MACE-MPA-0 (machine-learned potential) gives YNbN2 (P3m1) (P3m1 order with 12% unlike pairs) a bulk elastic modulus of 230 GPa.
SevenNet-0+D3(BJ) (machine-learned potential) gives Al2GaSe3 (C2/m) (remark: without LO-TO splitting) a highest Γ-point phonon frequency of 392 cm⁻¹.
HSE12s gives MnCdAl2 (I4/mmm) (on the lattice of MnGaAl2) a computed VBM–CBM gap of 0.00 eV.
HSE06 hybrid DFT gives PbAu3Sr (P4/nmm) a density of states within about 0.2 eV of the Fermi energy of 0.365 states/eV per atom.